tetragonal Ba2 Fe3 Ge4 Pd1 in P4₂/mcm, (001) face / r²SCAN / E_vac − E_F 1.38 eV
Ti3Se4 in P63/m, (12-31) surface / r²SCAN / E_vac − E_F 4.60 eV
orthorhombic dihafnium silicide in Fddd, (101) face / r²SCAN / E_vac − E_F 4.19 eV
rhombohedral Be1 Mn3 Nb2 in R3̄m, (0001) face, no spin / GGA-PBEsol / E_vac − E_F 3.82 eV